First-principles data

crystal; symmetry; functional; average atomic basin volume of manganese from Bader analysis [Å³]; average atomic basin volume of nickel from Bader analysis [Å³]; average atomic basin volume of rhodium from Bader analysis [Å³]
Mn2NiRh5; Pbam; r2SCAN meta-GGA; 9.8; 11.3; 15.1